Simulation summary

- Co3Cu5 (P4mm): SevenNet-l3i5 (machine-learned potential) (remark: without LO-TO splitting) maximum zone-center phonon frequency (no LO-TO splitting) 320 cm⁻¹